DFT results

With LAK on r2SCAN geometries, we obtain for an O atom (bonded to 1 In and 2 Ga; 2.91 Å from the defect) at interstitial H (charge -1; as H on metal; nearest metals In at 1.8 Å, In at 2.3 Å, Ga at 3.2 Å, Zn at 3.5 Å and Ga at 3.5 Å) in underdense amorphous InGaZnO4 of density 5.53 g/cm³ (remark: such values missed their lab check; a learned potential made the glass; usually not the lowest form at this charge) a ¹⁷O quadrupole coupling constant (C_Q) of 5.04 MHz.